Simulation summary

glassy SiO_x at x = 1.5 (Si₄₄O₆₆ structural model), reaction Si-Si + HCl → Si-Cl + H-Si of one molecule with one Si-Si bond, at one 2.31 Å bond picked as typical, with the attacked Si bonded to 1 O and 3 Si, and the leaving Si to 3 O and 1 Si at angles of 105°, 111° and 116° to the bond
functional: r²SCAN+rVV10
remark: barely checked against measurements; the glass is a bond-switching model; other bonds change too; probably about 0.2 eV too low, to judge by coupled cluster on molecules
transition-state energy (relative to the free gas and the empty glass): 1.46 eV
activation barrier (from the molecule's lowest state beside the bond): 1.81 eV

Sn-substituted anatase TiO₂ (I41/amd) ([Sn] = 1.8×10²¹ cm⁻³, 6.25% of Ti sites), periodic array of neutral dopants, at the undoped r2SCAN lattice, no spin-orbit coupling
functional: TASK on r²SCAN geometries
remark: the same calculation in HSE06 missed its lab check
theoretical change in the band gap on doping (between the host-like band edges): 0.081 eV

AlN(10-10), with one NH2 on each top Al and one H on each top N, surface N atom (bonded to 2 H and Al, and to Ti of the adsorbate; 0.1 Å above the adsorbate-free surface's top heavy atom) beside the adsorbed product of the step N-H* + TiCl4 → N-TiCl3* + HCl, coverage 1.08 per nm²
functional: PBEsol ΔSCF on r²SCAN+rVV10 geometries
remark: its lab check passed, but had no case like this; the product may have lower forms
core-level N 1s binding energy (from the vacuum level of the adsorbate-free surface, calibrated to one measured line): 402.31 eV
core-level N 1s binding-energy shift (relative to the substrate's own line): 1.37 eV

pristine (1̄11) facet of m-HfO₂, C atom (bonded to 2 C and F; one of 2 alike) of intact adsorbed hexafluorobutadiene, coverage 0.76 per nm²
functional: HSE06 ΔSCF on r²SCAN+rVV10 geometries
remark: its lab check passed, but had no case like this; at best metastable, as a reacted form is lower
core-level C 1s binding energy (from the vacuum level of the adsorbate-free surface, calibrated to one measured line): 292.49 eV

adsorbate-free anatase TiO₂(101), reaction Ti* + 2 Zn(CH3)2(g) → [2 Zn in Ti's place]* + Ti(CH3)4(g) at a top Ti atom (originally bonded to 5 O), 1.55 nm² cell
functional: ωB97M-V//r²SCAN+rVV10
remark: not checked against measurements
reaction energy of the conversion: 3.24 eV

Cu in Fm-3m, randomly placed Ar atoms on Cu sites, 5.8 per 100 lattice sites
functional: LDA on PBEsol geometries
remark: the lattice partly rebuilt itself on relaxing; a cell changed shape, which a film might not allow
density of states at the Fermi level: 0.29 states/(eV atom)

N vacancy with added 2 H near the interface of pseudomorphic Al0.25Ga0.75N on GaN(0001), 1.0 Å into the Al0.25Ga0.75N from interface 1, the Ga face, (0001), of GaN against Al0.25Ga0.75N
functional: DFT-HSE06
remark: one site in one model; this method missed its lab check
isotropic Ga-69 hyperfine coupling of the atom with the most spin (charge state +2): 1041.1 MHz

B4 zinc monoxide, Tc-on-Zn substitution, charge +3, spin 1, about C3v symmetry, nucleus: O with 1 Tc at 1.83 Å and 3 Zn at 2.13 to 2.24 Å, 1.83 Å from the atom with the most spin, mean of 3 alike
functional: DFT-HSE06
net p spin on the atom (in its PAW sphere): 0.048 electrons

4-atom Zn cluster on β-Si₃N₄(101̄0) with 4.5 NH₂ and 4.5 NH per nm², unreacted with the surface
functional: rev-vdW-DF2
remark: the same calculation in r2SCAN+rVV10 missed its lab check; may include a change of the surface itself
energy of the heaped or upright form less the flat-lying form: -0.42 eV

HCOOH* → HCO* + OH* on Mo(321) precovered with 5.4 I atoms/nm², 1.11 nm² cell
functional: harmonic transition-state theory on RPBE//rev-vdW-DF2
remark: the layer rearranges into a higher form than its reference, and a lower one may exist; the reactant is unbound in this method, so this means little
log10 of the forward rate constant in s⁻¹ (200 °C): 8.0
log10 of the forward rate constant in s⁻¹ (300 °C): 8.9
log10 of the forward rate constant in s⁻¹ (400 °C): 9.5

Si(100)-p(2×2) + 13.5 N/nm², adsorbed on the bare buckled-dimer surface, reaction NH3(g) → N(surface) + 3/2 H2(g), 1.18 nm² cell
functional: rev-vdW-DF2//r²SCAN+rVV10
remark: r2SCAN+rVV10 missed its lab check on metals; a rebuilt layer, which a real surface needn't reach
mean reaction energy (from zero up to this coverage): -0.68 eV

RuTi intermetallic in Pm3̄m, rhenium substitutional on ruthenium (Re_Ru)
functional: DFT-r2SCAN
Bader charge of Re: -1.56 e
magnetic moment of Re: 0 μB
relaxation volume: 1.3 Å³
shortest Re-Ti distance: 2.65 Å
shortest Re-Ru distance: 3.08 Å

α-quartz SiO2 in P3221, Ga on Si's site next to interstitial K, charge +1, spin 1/2, about C1 symmetry, nucleus: Si with 4 O at 1.60 to 1.62 Å, 3.53 Å from the atom with the most spin
functional: DFT-HSE06
remark: HSE06, which gave the structure, may spread the hole too far; the isotropic part lacks core polarization
isotropic ²⁹Si hyperfine coupling a: 8.07 MHz
axial ²⁹Si hyperfine coupling b (A∥ = a + 2b): -0.43 MHz

Si₂H₆* → SiH₃SiH₂* + H* step on a NiSi(111) slab with Ni/Si termination and 1.3 iPr-amd per nm² already adsorbed, 1.54 nm² cell, iPr-amd: N,N'-diisopropylacetamidinate
functional: optB88-vdW//rev-vdW-DF2
remark: the same calculation in rev-vdW-DF2 missed its lab check on clean surfaces' barriers; the layer rearranges into a higher form than its reference, and a lower one may exist; the barrier may be far too high, as the top wasn't joined to the reactant; no saddle, as the path falls straight to the products
energy of the proposed path's top above the separately adsorbed products: 1.74 eV

Ir atom dissolved interstitially in amorphous MgAl₂O₄, charge 0, mean over cells' lowest sites
functional: DFT-r2SCAN
remark: a learned potential made the glass
Bader charge of Ir: -0.36 e
net spin moment: 1 μB

a-InGaZnO₄ (6.9 OH/nm²), band of the bend of OH bonded to two Zn (the lower in wavenumber of 2 such; one mode per cell) at the reacting site after the step O-H* + O-SiH2(NEt2)* → (O)2SiH2* + HNEt2 (earlier: SiH2(NEt2)2 binds at O-H and loses NEt2 as HNEt2), 1.2 nm² cell
functional: DFT-PBEsol
remark: not checked against measurements; one small patch, and a learned potential made the glass; the product may have lower forms; rough, from few k-points
infrared intensity (per cell, summed over both in-plane directions): 9.9 km/mol